Computed values

Compound; Case; Method; Remark; Result
W dopant on the interfacial Ni site of the NiGe(101)/Ge(111) contact; 1.79×10¹⁴ atoms/cm²; r²SCAN; "an idealized interface; this method failed its lab check"; "n-type Schottky barrier ΦBn 0.30 eV; Schottky barrier height to p-type material, φBp 0.06 eV"
TaB2/Si (110) interface; -; r²SCAN; -; energy per unit interface area 0.95 J/m²
Ru (0001) bonded to WSi2 (001); -; r2SCAN+rVV10; this method failed its lab check; "ideal work of separation 4.85 J/m²; work of adhesion Wad (at most 2γ_metal) 4.85 J/m²; wetting angle 60 °"
Fm-3m HfN(100) on R-3m SrCN2(01-12); -; r2SCAN+rVV10 with HSE06 band edges; this method failed a lab check: a barrier's change between two metals on one substrate; "electron barrier height 0.57 eV; hole barrier height 3.84 eV"
tetragonal InGaAs2 (100) [zincblende (110)] with a cubic CdS (110) overlayer; -; r2SCAN+rVV10 with HSE06 band edges; not checked against measurements; "valence band step from the substrate to the film -1.42 eV; conduction band step from the substrate to the film 0.13 eV"
V(110) on La2SiO5(−101) (X1 oxyorthosilicate structure); -; r2SCAN+rVV10; this method failed a lab check: a work of adhesion's change between two substrates; "ideal work of separation 1.69 J/m²; work of adhesion Wad (at most 2γ_metal) 1.69 J/m²; wetting angle 115 °"
V3Si/Si (100) interface, with segregated Y; -; r²SCAN; -; energy per unit interface area 0.75 J/m²
LaCu2/Si (110) interface; -; r2SCAN with HSE06 band edges; this method failed its lab check; "electron barrier height 0.47 eV; hole barrier height 0.65 eV"
NiSi2 (111)/ML GaTe; -; r2SCAN+rVV10 with HSE06 band edges; this method failed a lab check: a barrier's change between two contacts, against spectra; "electron barrier height 0.936 eV; hole barrier height 1.187 eV"
hexagonal YGa2 (10-11) on a cubic GaAs (110) substrate; -; r2SCAN+rVV10; -; "shortest film–substrate distance 2.55 Å; interface dipole 0.02 eV"
rock-salt HoS (100) on top of trigonal Se (10-10); -; r2SCAN+rVV10 with HSE06 band edges; "this method failed a lab check: a barrier's change between two metals on one substrate; 4f levels left out"; "electron barrier height 0.85 eV; hole barrier height 0.72 eV"
1L-SnS/1L-GaSe; -; r2SCAN+rVV10; -; "interlayer binding energy 15.04 meV/Å²; van der Waals gap 3.509 Å; interface dipole 0.062 eV"
largely disordered Hf3Ir on amorphous ZrO2 with 2 O/nm² between them; -; r2SCAN with HSE06 band edges; "a learned potential made the glass; doubtful"; hole barrier height 4.25 eV
interface of BiSc0.5In0.5O3 with Ca0.5Pb0.5Hf0.75Ti0.25O3, (001) orientation, at the in-plane lattice constant of BiSc0.5In0.5O3; -; a dielectric-dependent hybrid + spin-orbit coupling; this method failed a lab check: barrier for electrons; conduction band step from the first layer to the second layer 0.058 eV
zinc-blende BeTe (110) on an orthorhombic LaOS (111) substrate; -; r2SCAN+rVV10; -; "ideal work of separation 0.39 J/m²; shortest film–substrate distance 2.07 Å; interface dipole 0.92 eV"
tetragonal Ba2ZrO4 (110) on a HfO2 (010) (Pbca) substrate; -; r2SCAN+rVV10; -; "ideal work of separation 2.09 J/m²; shortest film–substrate distance 2.00 Å; interface dipole -1.59 eV"